First-principles data

formula & space group & method & states at the Fermi level [per eV per atom] \\
\hline
tetragonal ordered ZrTiSb0.5As0.5 & I4mm & r2SCAN meta-GGA & 0.52 \\
Dy2MgGe2 & P4/mbm & r2SCAN meta-GGA & 0.26 \\
orthorhombic Ga2Rh3Sc & Cmmm & r2SCAN meta-GGA & 0.31 \\
HfZrTiNi2Pd2As4 & Pm & r2SCAN meta-GGA & 0.15 \\
monoclinic Hf2MgN6Zr3 & C2/m & r2SCAN meta-GGA & 0.25 \\
Y3Co2Si4 & C2/m & r2SCAN meta-GGA & 0.45 \\
hexagonal yttrium monoselenide & P63/mmc & r2SCAN meta-GGA & 0.29 \\
tetragonal Au8Ni4Sr & I4/mmm & r2SCAN meta-GGA & 0.55 \\
tetragonal Pd5ScTe & P4/mmm & r2SCAN meta-GGA & 0.47 \\
monoclinic AuBa2Pd2 & C2/m & r2SCAN meta-GGA & 0.29 \\
tetragonal Al8Pt3Sr2 & P42/nmc & r2SCAN meta-GGA & 0.24 \\
tetragonal Ag4SiTe5 & I4 & r²SCAN+rVV10 & 0.35 \\
orthorhombic Ag2F4Li & Fddd & r2SCAN meta-GGA & 0.25 \\
monoclinic As4CoFe & P2/m & r2SCAN meta-GGA & 0.12 \\
orthorhombic Pt5Sn2Y & Immm & r2SCAN meta-GGA & 0.30 \\
monoclinic La2N3Ti & C2/c & r2SCAN meta-GGA & 0.36 \\